Computed values

With ωB97M-V//ωB97X-D3(BJ), we obtain for gaseous TiF3(NH3) (name: amminetrifluorotitanium) (remark: a ground state's spin is unsure; spin-contaminated) a Ti 3d weight in the excess-electron MO of the fragmented anion of 68 %, a Ti 4s weight in the excess-electron MO of the fragmented anion of 29 % and a r_rms of the excess-electron orbital (fragmented anion) of 1.6 Å.
With PBE0-D3(BJ)//ωB97X-D3(BJ), we obtain for the gas-phase ion-pair formation e⁻ + (CF3CO)2O → CF3C(O)OCO⁻ (as loosely held pieces) + CF3⁺ + e⁻ (parent molecule: trifluoroacetic anhydride) (remark: not checked against measurements) a minimum energy thermochemically required for the reaction at 0 K of 8.88 eV.
With ωB97M-V/SMD//B3LYP-D4, we obtain for aqueous-phase HF₂⁻ attack cleaving the B–O linkage of a B(OH)F-OSi(OH)₃ cluster representing borosilicate glass (3 further explicit waters, etchant at 1 mol/L, associative path) (remark: this method missed its lab check) a relative electronic energy of the pre-reactive complex (separated reactants set to zero) of -55.3 kJ mol⁻¹, an electronic energy of the first transition state (B-F bond formation) relative to the separated reactants of -50.9 kJ mol⁻¹, an adduct-intermediate electronic energy measured from the reactants at infinite separation of -97.9 kJ mol⁻¹, an electronic energy of TS2 (B–O bond cleavage and 2 H transfers) relative to separated reactants of -50.3 kJ mol⁻¹ and an electronic energy of the post-reaction complex with respect to the separated reactants of -116.3 kJ mol⁻¹.
Calculations on substitutional Rh on the Pt site in freestanding 1T-PtSe₂ monolayer with rev-vdW-DF2 (remark: such values missed their lab check) yield an ε(+/0) − Ev of -0.25 eV, an Ec − ε(+/0) of 1.56 eV, an ε(+1/0) − E_vac of -6.11 eV, an ε(0/-) − Ev of 0.49 eV, an Ec − ε(0/-) of 0.81 eV and an ε(0/-1) − E_vac of -5.37 eV.
With LDA, we obtain for wurtzite-type Al₀.₆₇Sc₀.₃₃N with yttrium substituted on 8.33% of the cation sites ((0001) film at +2% biaxial strain, one quasi-random Al28Sc16Y4N48 cell) (remark: not checked against measurements) a c-axis longitudinal acoustic velocity with piezoelectric stiffening of 7.85 km/s.
With transition-state theory on r2SCAN+rVV10, we obtain for the reaction MoCl5 → MoCl4* + Cl* at a full inhibitor layer of acetic acid (bound by AcOH → C2H3O2* + ½ H2; 5.6 per nm²) on clean TiN(100) surface (1.78 nm² cell, gas at 10 Pa) (remark: not checked against measurements; each molecule is taken to wait as the bound ion; from a constrained structure, not a true saddle; the adsorbed precursor is ionized, so this holds only at about one per cell; with estimated vibrations) a log10 of the pre-exponential factor for the reaction from the adsorbed state in s⁻¹ at 400 °C of 10.8 and a log10 of the rate constant from the adsorbed state in s⁻¹ at 400 °C of -6.5.
Calculations on (Ca, Ti)-codoped w-AlN with Ca on 25% and Ti on 25% of cation sites (stress-free, one quasi-random Al24Ca12Ti12N48 cell) with HSE06 (remark: this method missed its lab check) yield a calculated bandgap (counting any defect levels) of 2.6 eV.
Calculations on adsorbed CH₂ on Mo(110) with preadsorbed CH₃ at 5.3 per nm² (1.12 nm² cell) with rev-vdW-DF2 (remark: the layer rearranges into a higher form than its reference, and a lower one may exist) yield a minimum bond length from adsorbed-species carbon to surface molybdenum of 2.17 Å, a minimum bond length from adsorbed-species hydrogen to surface molybdenum of 2.00 Å and a longest carbon-hydrogen bond length in the adsorbate of 1.19 Å.